First-principles data

Formula	Space group	Method	Remark	Formation energy [eV atom⁻¹]
CsRb2TcO4	I-42m	r2SCAN meta-GGA	-	-1.7
Au3InSb2	Cmcm	optB88-vdW	doubtful: it includes the strain energy of another functional's geometry	0.0
LiRuO3	R3c	DFT (PBEsol)	-	-1.4
Ca2Au3Al4Si2	Cmmm	MACE-MPA-0 (machine-learned potential)	-	-0.6
Mn3Co5Ni2	P4/mmm	PET-OMat-S (machine-learned potential)	not the ground state	0.0
MnRh5In4	P4/mmm	DFT (PBEsol)	-	-0.4
Cs3KTe2Cl8I4	P-4m2	r2SCAN meta-GGA	-	-1.3
CsRbHg2	P-1	vdW-DF3-opt1	doubtful: it includes the strain energy of another functional's geometry	-0.3
Ta4IrRhNi16	P-1	BLYP	doubtful: it includes the strain energy of another functional's geometry	-0.2
NiCu2Al	R3m	r2SCAN meta-GGA	-	-0.1
AlBiV2O8	P-1	WC	doubtful: it includes the strain energy of another functional's geometry	-2.3
BaCoS2O8	C2/m	TM	doubtful: it includes the strain energy of another functional's geometry	-1.8
MnAg4Au4Cu2	Cm	DFT-LDA	doubtful: it includes the strain energy of another functional's geometry	0.1
NaMg2AlSe2S2	Fmm2	HSE06 hybrid DFT	-	-1.4
ZrTiPd6	P6_3/mmc	DFT (PBEsol)	-	-0.8
InNiO3	Pnma	DFT (PBEsol)	doubtful	-1.2
SnSi4Ge4C	Cm	DFT (PBEsol)	-	0.2
TaNbC	P3m1	optB88-vdW	doubtful: it includes the strain energy of another functional's geometry	-0.6
ScNi3PtAu	R3m	HSE06 hybrid DFT	-	-0.5
Ti6HfCN6	R3m	PET-OMat-S (machine-learned potential)	-	-1.7
V2MoAu	P4/mmm	HSE06 hybrid DFT	doubtful: it includes the strain energy of another functional's geometry	0.0
Zr3TiVN5	Imm2	HSE06 hybrid DFT	not the ground state; doubtful: it includes the strain energy of another functional's geometry	-1.7
Pt2AgCu4	R3m	r2SCAN+D3(BJ)	-	0.0
Pt2Pd8Bi	C2/m	PET-OMAD-S (machine-learned potential)	-	-0.1